Simulation summary

We ran ωB97X-D3(BJ) on the reactant complex of the gas-phase ligand exchange WH2(O)Cl2 + AlH3 → WH3(O)Cl + AlH2Cl (singlet) and found that its distance between the Al and Cl atoms that become bonded in the reaction is 4.20 Å and its aluminum-chlorine bond order from Mayer analysis for the bond that the reaction forms is 0.00.

We ran ωB97X-D3(BJ) on the precursor complex in the gas-phase ligand metathesis of IrCl3 with AlH(CH3)2 giving IrHCl2 and Al(CH3)2Cl (spin multiplicity 3) and found that its distance between the Al and Cl atoms that become bonded in the reaction is 2.28 Å and its aluminum-chlorine bond order from Mayer analysis for the bond that the reaction forms is 0.71.